First-principles data

Calculations on Zr2Zn in #139 with r²SCAN yield a volume of 20.4 Å³/atom.
With r²SCAN+rVV10, we obtain for Zr2TcIn in #123 a volume of 19.7 Å³/atom.